First-principles data

compound, space group, functional, density of states at the Fermi level [per eV per atom]
NaCl-type holmium monoselenide, -, DFT (r2SCAN), 0.46
YScAg2, P4/mmm, DFT (r2SCAN), 0.64
InY7Se5, "Cmcm, no. 63", r2SCAN+rVV10, 0.57
TlMg2Li, "Fm-3m, no. 225", DFT (r2SCAN), 0.23
Zr4AlN2, Cmcm, DFT (r2SCAN), 0.37
Ga2AuBaGe, "I4mm, no. 107", DFT (r2SCAN), 0.33
Sn3PtLa, "Cmmm, no. 65", DFT (r2SCAN), 0.26
Rh4ZrSc3, "R-3m, no. 166", DFT (r2SCAN), 0.66
LaRhPF, P4/nmm, DFT (r2SCAN), 0.24
ZnCo2, "I4/mmm, no. 139", DFT (r2SCAN), 0.80
ZnPd8Si2, "C2/m, no. 12", DFT (r2SCAN), 0.37
GaSr2Ba8, "C2/m, no. 12", DFT (r2SCAN), 0.85